At the r2SCAN meta-GGA level, intermetallic TaPd$_5$Pt$_6$ [Immm, orthorhombic] shows an average Bader charge of Ta of 1.87 e, an average Bader charge of Pd of 0.03 e and an average Bader charge of Pt of -0.33 e.